Within r²SCAN, orthorhombic Mg5PdIn6 [#71] is found to have an enthalpy of formation of -0.2 eV atom⁻¹. Within r²SCAN, La2Ni3Ga5 [Ibam] is found to have an enthalpy of formation of -0.6 eV atom⁻¹. Within r2SCAN+rVV10, monoclinic LiSeH·H2O [#12] is found to have an enthalpy of formation of -0.9 eV atom⁻¹. tetragonal Y2PdAl [#123] was studied in r²SCAN, where its enthalpy of formation equals -0.7 eV atom⁻¹. PdAu3F9 [Cc] was studied in r²SCAN, where its enthalpy of formation equals -1.1 eV atom⁻¹. Within r2SCAN+U, tetragonal CuAs2O6 [#136] is found to have an enthalpy of formation of -1.2 eV atom⁻¹. CaEuAuN [Cmcm] was studied in r²SCAN, where its enthalpy of formation equals -1.0 eV atom⁻¹. Within r²SCAN, hexagonal CaPtP [#187] is found to have an enthalpy of formation of -1.3 eV atom⁻¹. Within r²SCAN, rhombohedral Ni4AlSi3 [#146] is found to have an enthalpy of formation of -0.5 eV atom⁻¹. orthorhombic Ti3RhIr2 [#65] was studied in r²SCAN, where its enthalpy of formation equals -0.9 eV atom⁻¹. orthorhombic BaAu10Sb [#47] was studied in r²SCAN, where its enthalpy of formation equals -0.2 eV atom⁻¹. Within r²SCAN, tetragonal SrMgPtGe2 [#119] is found to have an enthalpy of formation of -0.7 eV atom⁻¹.